Computed values

At the HSE12s level, Cs<sub>2</sub>PbCl<sub>2</sub>At<sub>2</sub> (I4/mmm) (at 1.5 GPa) shows a lowest ω<sub>opt</sub>(Γ) (< 0 if imaginary) of 21.46 cm-1. According to hybrid DFT (HSE06), ZrV4Mo (F-43m) has a lowest ω<sub>opt</sub>(Γ) (< 0 if imaginary) of 183.7 cm-1.